DFT results

r2SCAN gives a (010)-oriented CNTi2 surface (#65) (10.6 Å thick) a ⟨dNN⟩ of 2.072 Å, a height difference between the highest and lowest nuclei in the film of 8.650 Å and a minimum distance between any two atoms of 1.992 Å.
PBEsol gives the (010) surface of AuCuSn8 (C222) (11.6 Å film) a ⟨dNN⟩ of 2.736 Å, a height difference between the highest and lowest nuclei in the film of 8.585 Å and a minimum distance between any two atoms of 2.679 Å.
rVV10 gives a two-dimensional (2D) nanosheet of ClFeO (#59) (1 layer thick) (remark: not the ground state) a ⟨dNN⟩ of 2.063 Å, a vertical height h between the lowest and highest atoms of 5.238 Å, a lattice parameter a of 3.310 Å and a b-axis lattice constant of 3.734 Å.
r2SCAN gives the (110) surface of IrRhAl2 intermetallic (#123) (10.5 Å thick) a ⟨dNN⟩ of 2.537 Å, a height difference between the highest and lowest nuclei in the film of 8.630 Å and a minimum distance between any two atoms of 2.492 Å.
PBEsol predicts that the (001) surface of CoPt intermetallic (#10) (6.5 Å thick) has a ⟨dNN⟩ of 2.546 Å, a height difference between the highest and lowest nuclei in the film of 4.373 Å and a minimum distance between any two atoms of 2.536 Å.
PBEsol predicts that a (010)-oriented AsIn3PSb surface (#8) (4.4 Å thick) has a ⟨dNN⟩ of 2.565 Å, a height difference between the highest and lowest nuclei in the film of 3.250 Å and a minimum distance between any two atoms of 2.488 Å.
PBE gives the (110) surface of SrCO3 (Pnma) (8.4 Å film) a ⟨dNN⟩ of 1.524 Å, a height difference between the highest and lowest nuclei in the film of 8.143 Å and a minimum distance between any two atoms of 1.276 Å.
PBEsol gives a (11-20)-oriented C4Si3Ta surface (#156) (6.3 Å thick) a ⟨dNN⟩ of 1.845 Å, a height difference between the highest and lowest nuclei in the film of 4.963 Å and a minimum distance between any two atoms of 1.769 Å.
r2SCAN gives the (110) surface of cassiterite (O2Sn) (13.5 Å thick) a ⟨dNN⟩ of 2.027 Å, a height difference between the highest and lowest nuclei in the film of 12.94 Å and a minimum distance between any two atoms of 1.984 Å.
PBEsol predicts that the (001) surface of β-PtI2 (P21/c) (6.8 Å film) has a ⟨dNN⟩ of 2.607 Å, a height difference between the highest and lowest nuclei in the film of 7.095 Å and a minimum distance between any two atoms of 2.579 Å.
PBEsol gives the (0001) surface of titanium sulfide Ti3S4 (#176) (5.0 Å thick) a ⟨dNN⟩ of 2.343 Å, a height difference between the highest and lowest nuclei in the film of 4.149 Å and a minimum distance between any two atoms of 2.305 Å.
rev-vdW-DF2 gives a two-dimensional (2D) nanosheet of BN (#187) (4 ML) a ⟨dNN⟩ of 1.450 Å, a vertical height h between the lowest and highest atoms of 9.840 Å and a mean interlayer distance of 3.280 Å.
PBEsol gives the (100) surface of indium gallium antimonide In2GaSb3 (#119) (6.8 Å thick) a ⟨dNN⟩ of 2.744 Å, a height difference between the highest and lowest nuclei in the film of 5.204 Å and a minimum distance between any two atoms of 2.637 Å.
PBEsol predicts that a thin (010)-oriented layer of ordered NbAs1.5P0.5 (around 8 Å in thickness, indices relative to the ordered structure's axes, outermost As exchanged for Si) has a ⟨dNN⟩ of 2.502 Å and a vertical height h between the lowest and highest atoms of 7.077 Å.
PBE predicts that the (11-20) surface of AuAg3 intermetallic (#166) (8.8 Å thick) has a ⟨dNN⟩ of 2.854 Å, a height difference between the highest and lowest nuclei in the film of 7.221 Å and a minimum distance between any two atoms of 2.822 Å.
LDA predicts that the (11-20) surface of indium gallium zinc oxide InGaZnO4 (#160) (4.9 Å thick) has a ⟨dNN⟩ of 1.912 Å, a height difference between the highest and lowest nuclei in the film of 3.482 Å and a minimum distance between any two atoms of 1.821 Å.
PBEsol predicts that the (001) surface of Co3Al4 intermetallic (#12) (13.5 Å thick) has a ⟨dNN⟩ of 2.364 Å, a height difference between the highest and lowest nuclei in the film of 11.90 Å and a minimum distance between any two atoms of 2.329 Å.
LDA gives the (010) surface of In2AlPAs2 (Cm) (8.3 Å film) a ⟨dNN⟩ of 2.426 Å, a height difference between the highest and lowest nuclei in the film of 6.816 Å and a minimum distance between any two atoms of 2.309 Å.
PBEsol gives the (10-10) surface of scandium gold germanide ScAuGe (#186) (7.5 Å thick) a ⟨dNN⟩ of 2.656 Å, a height difference between the highest and lowest nuclei in the film of 6.183 Å and a minimum distance between any two atoms of 2.562 Å.
PBEsol gives a (110)-oriented B2 AlIr surface (10.6 Å thick) a ⟨dNN⟩ of 2.544 Å, a height difference between the highest and lowest nuclei in the film of 8.735 Å and a minimum distance between any two atoms of 2.493 Å.
PBE gives a (11-20) film of CdZn (about 9 Å thick, with In for the outermost Cd) a ⟨dNN⟩ of 2.736 Å, a vertical height h between the lowest and highest atoms of 8.432 Å and a distance from a substituted site to the nearest host atom in the film of 3.045 Å.
PBEsol predicts that the (110) surface of Mn2ZnAl intermetallic (#123) (7.7 Å thick) has a ⟨dNN⟩ of 2.559 Å, a height difference between the highest and lowest nuclei in the film of 5.903 Å and a minimum distance between any two atoms of 2.537 Å.
PBEsol predicts that the (001) surface of KFeCl3 (Pnma) (7.1 Å film) has a ⟨dNN⟩ of 2.514 Å, a height difference between the highest and lowest nuclei in the film of 5.713 Å and a minimum distance between any two atoms of 2.319 Å.
PBE gives the (11-20) surface of NiCu2Al intermetallic (#156) (8.0 Å thick) a ⟨dNN⟩ of 2.434 Å, a height difference between the highest and lowest nuclei in the film of 7.046 Å and a minimum distance between any two atoms of 2.331 Å.
PBEsol gives a (110)-oriented Mo2N2SbTa surface (#99) (6.5 Å thick) a ⟨dNN⟩ of 2.068 Å, a height difference between the highest and lowest nuclei in the film of 7.896 Å and a minimum distance between any two atoms of 1.809 Å.
PBEsol gives the (100) surface of Y2Ni2Al intermetallic (#71) (6.2 Å thick) a ⟨dNN⟩ of 2.536 Å, a height difference between the highest and lowest nuclei in the film of 4.152 Å and a minimum distance between any two atoms of 2.325 Å.
r2SCAN gives the (110) surface of titanium niobium germanide TiNbGe4 (#22) (4.3 Å thick) a ⟨dNN⟩ of 2.605 Å, a height difference between the highest and lowest nuclei in the film of 3.026 Å and a minimum distance between any two atoms of 2.569 Å.
PBEsol gives a (001)-oriented CoGeNiSi surface (#4) (9.0 Å thick) a ⟨dNN⟩ of 2.282 Å, a height difference between the highest and lowest nuclei in the film of 8.415 Å and a minimum distance between any two atoms of 2.186 Å.
PBEsol gives a (100)-oriented epsilon-Au3In surface (9.4 Å thick) a ⟨dNN⟩ of 2.898 Å, a height difference between the highest and lowest nuclei in the film of 7.416 Å and a minimum distance between any two atoms of 2.880 Å.
PBEsol gives a (11-20)-oriented NOScV surface (#160) (7.5 Å thick) (remark: doubtful) a ⟨dNN⟩ of 1.985 Å, a height difference between the highest and lowest nuclei in the film of 6.129 Å and a minimum distance between any two atoms of 1.877 Å.
PBE+D3(BJ) predicts that a two-dimensional (2D) nanosheet of 2H-SSeW (1 layer thick) has a ⟨dNN⟩ of 2.455 Å, a vertical height h between the lowest and highest atoms of 3.264 Å and a lattice parameter a of 3.220 Å.
PBE predicts that a thin (111)-oriented layer of Ni (ca. 12 Å thick, outermost nickel exchanged for palladium) has a ⟨dNN⟩ of 2.477 Å, a vertical height h between the lowest and highest atoms of 10.56 Å and a distance from a substituted site to the nearest host atom in the film of 2.671 Å.